Simulation summary

- hydrogen-passivated Ge(100)-2×1 surface with a single H on every dimer atom, surface Ge atom (bonded to 3 Ge, and to Hf of the adsorbate; 0.2 Å above the adsorbate-free surface's top heavy atom) beside the adsorbed product of the step Ge-H* + Hf(NMe2)4 → Ge-Hf(NMe2)3* + HNMe2, adsorbate coverage of 0.78 per nm²: HSE06 ΔSCF on r2SCAN+rVV10 geometries (remark: its lab check passed, but had no case like this; a 3p hole stands in for the 3d one; the product may have lower forms) Ge 3d5/2 XPS peak position on a binding-energy scale zeroed at the adsorbate-free surface's vacuum level and calibrated with one measured line 33.37 eV, Ge 3d5/2 BE shift from the substrate signal -0.34 eV
- clean Si₀.₅Ge₀.₅(100)-p(2×2) with buckled dimers, surface Ge atom (bonded to 2 Si and Ge, and to Si of the adsorbate; 0.5 Å below the adsorbate-free surface's top heavy atom) beside reacted SiH2I2 (split into H2ISi (on Ge and Si) and I (on Si)), adsorbate coverage of 0.82 per nm²: PBEsol ΔSCF on r2SCAN+rVV10 geometries (remark: its lab check passed, but had no case like this; one random arrangement of the alloy; a 3p hole stands in for the 3d one; other products may be lower) Ge 3d5/2 XPS peak position on a binding-energy scale zeroed at the adsorbate-free surface's vacuum level and calibrated with one measured line 34.21 eV, Ge 3d5/2 BE shift from the substrate signal 0.29 eV